Computed values

tetragonal HfPtCu (I4mm) | r²SCAN | bulk resistivity times mean free path along the axis where the product is largest 18.6 ×10⁻¹⁶ Ω m²
tetragonal Hf2PtGa2 (P4/mbm) | r²SCAN | bulk resistivity times mean free path along the axis where the product is largest 40.4 ×10⁻¹⁶ Ω m²